First-principles data

crystal	symmetry	system	theory	remark	electron effective mass [m_e]	experiment
Cd4HgZnSe6	P3m1	-	GGA-PBEsol	doubtful: the gap is so narrow that the bands may be inverted	0.04	-
trigonal Mo2ZnMgN4	P-3m1, #164	-2.4% [0001] uniaxial strain	r²SCAN	-	0.53	-
Ba2TiSnO6	P4/mmm	+3.6% shear strain between [001] and [110]	PBEsol+U	-	0.40	-
monoclinic Al2Mg3SiO8	Cm, #8	(010) plane strained biaxially by +0.5%	r²SCAN	-	0.38	-
hexagonal CuAgNa2Te2	P-6m2, #187	-	r²SCAN	-	0.11	-
alpha-CF4	C2/c, #15	external pressure of 1.5 GPa	rVV10	-	0.66	-
marcasite FeS2	Pnnm, #58	-	TPSS	-	1.59	-
monoclinic C6N4	P21/c, #14	(010) plane strained biaxially by -0.8%	r2SCAN+D3(BJ)	-	1.37	-
orthorhombic Cd2Mg2RbKCs2Sb4	Fmm2, #42	+1.2% [100] uniaxial strain	TASK	-	0.23	-
orthorhombic NbBi3O7	C2221, #20	(010) plane strained biaxially by +2.4%	GGA-PBEsol	-	0.59	-
tetragonal YGeTaO6	P42nm, #102	-	OFR2	-	1.16	-
monoclinic C10H10O2S2	C2/c, #15	-	rVV10	-	2.59	-
monoclinic C2H2Cl4	P21/c, #14	-	HISS	doubtful	1.37	-
monoclinic ZnMgPb2Te4	Pm, #6	-	MS2	-	0.50	-
triclinic C10H6O2	P-1, #2	-	r2SCAN+D3(BJ)	-	2.15	-
Na3TeF	Pm-3m	+1.5% biaxial strain in the (001) plane	WC	-	0.23	-
orthorhombic CsFr3BrCl3	Amm2, #38	-	r2SCAN+rVV10	-	0.36	-
monoclinic SiO2	P21, #4	+4.5% [100]/[010] shear strain	MS0	-	0.56	SiO2 (amorphous): electron mass 0.5 m_e (film, tunnelling effective mass, thermally grown thin oxide, Fowler-Nordheim tunnelling)
monoclinic AuIrS4	P2/m, #10	(001) plane strained biaxially by +2.25%	r²SCAN	doubtful	0.52	-
Na3Ba3Sb2Bi	P-62m	+3.6% shear strain between [11-20] and [0001]	HSE	-	0.15	-
triclinic C8H8OS2	P-1, #2	(001) plane strained biaxially by +1.5%	r2SCAN+D3(BJ)	-	4.87	-
tetragonal MnPb4Se2Te3	I4mm, #107	-	GGA-PBEsol	not the ground state; doubtful: the gap is so narrow that the bands may be inverted	0.22	-
tetragonal SnSrBaS4	I4mm, #107	-	GLLB-SC	-	0.50	-
tetragonal TiHgK2Se4	I-42m, #121	-	DFT-LDA	doubtful	2.26	-